Calculated properties

At the binary-encounter-Bethe (BEB) theory on Hartree-Fock orbitals with an ωB97M-V threshold level, gaseous WSCl2 (name: dichlorosulfidotungsten) (remark: not checked against measurements; Hartree-Fock's electronic state may differ from DFT's; a ground state's spin is unsure) shows an electron-impact ionization rate coefficient (Maxwellian electrons, kT = 2 eV) of 3.2e-16 m³/s, an electron-impact ionization rate coefficient (Maxwellian electrons, kT = 3 eV) of 2.8e-15 m³/s, an electron-impact ionization rate coefficient (Maxwellian electrons, kT = 5 eV) of 1.9e-14 m³/s and an electron-impact ionization rate coefficient (Maxwellian electrons, kT = 10 eV) of 9.9e-14 m³/s.